Calculated properties

We ran hybrid DFT (HSE06) on a (001) film of TiCo (about 8 Å thick, with Ni for the outermost Co) and found that its density of electronic states g(E) within roughly 0.2 eV on either side of the Fermi level is 0.546 states/eV per atom.
When the Zn2CoSc3 (110) surface in #123 (4.5 Å slab) is calculated with DFT (r2SCAN), the density of electronic states g(E) within roughly 0.2 eV on either side of the Fermi level is 0.694 states/eV per atom, the electron spin polarization in an energy window around EF is 31.85 % and the largest on-site spin moment is 1.239 Bohr magnetons.
We ran hybrid DFT (HSE06) on the PdRuAs (110) surface in #216 (12.1 Å slab) and found that its density of electronic states g(E) within roughly 0.2 eV on either side of the Fermi level is 0.464 states/eV per atom.
We ran DFT (r2SCAN) on the (010) surface of TaPt5 in Cmmm (11.8 Å film) and found that its density of electronic states g(E) within roughly 0.2 eV on either side of the Fermi level is 0.677 states/eV per atom.
We ran DFT-PBEsol on the Y3PSb2 (001) surface in #139 (8.9 Å slab) and found that its density of electronic states g(E) within roughly 0.2 eV on either side of the Fermi level is 0.188 states/eV per atom.
When the V (001) surface in #223 (4.1 Å slab) is calculated with DFT-PBEsol, the density of electronic states g(E) within roughly 0.2 eV on either side of the Fermi level is 1.861 states/eV per atom.
We ran hybrid DFT (HSE06) on the Pt2RhRu3 (11-20) surface in #156 (4.1 Å slab) (remark: doubtful) and found that its density of electronic states g(E) within roughly 0.2 eV on either side of the Fermi level is 0.827 states/eV per atom.
When a (010) film of La2C2O (about 9 Å thick (on the ordered crystal's own axes)) is calculated with DFT-PBEsol, the density of electronic states g(E) within roughly 0.2 eV on either side of the Fermi level is 0.276 states/eV per atom.
We ran DFT (r2SCAN) on Nb2Hf2CN2 in #44 and found that its density of electronic states g(E) within roughly 0.2 eV on either side of the Fermi level is 0.353 states/eV per atom.
When the GaIr2Ca2 (100) surface in #71 (6.0 Å slab) is calculated with TM (remark: doubtful), the density of electronic states g(E) within roughly 0.2 eV on either side of the Fermi level is 0.722 states/eV per atom.
We ran SCAN+rVV10 on a sheet of SnTe2 in #166 (1 ML) and found that its density of electronic states g(E) within roughly 0.2 eV on either side of the Fermi level is 0.374 states/eV per atom.
We ran r2SCAN+D3(BJ)-ATM on the (010) surface of Hf6C5O in C2/m (14.6 Å film) and found that its density of electronic states g(E) within roughly 0.2 eV on either side of the Fermi level is 0.287 states/eV per atom.